Calculated properties

Q: What does HSE06 give for a pair made of a substitutional Te impurity and a substitutional Au impurity in diamond cubic Si (lowest-energy configuration for each charge state) (remark: the spin is unsure; it may have changed its form)?
A: The change in defect formation energy at -1% strain under uniaxial stress along [110] for charge state +1, most favorable orientation, Fermi level at the VBM is 0 meV.